Simulation summary

compound  symmetry  functional  remark  ΔEf [eV/atom]  experiment
AuGaSe₂  I-42m  r²SCAN  -  -0.4  -
HfTiMo6  Cmmm  MACE-MPA-0 (machine-learned potential)  -  -0.1  -
RhAsSe  Pca2₁  AM05  doubtful: it includes the strain energy of another functional's geometry  -0.6  -
YZnAsS  R-3m  PET-OMAD-S+D3(BJ) (machine-learned potential)  -  -1.2  -
Ir₄BiSb₃P₄  P1  r²SCAN  -  -0.6  -
VCu  Pm-3m  SCAN  -  0.2  -
MgSiO3 post-perovskite  Cmcm  HSE06  -  -2.7  MgSiO3 (enstatite, Pbca): formation enthalpy -1545.6 kJ/mol (298.15 K)
YAuAgAl  F-43m  r²SCAN-L  -  -0.5  -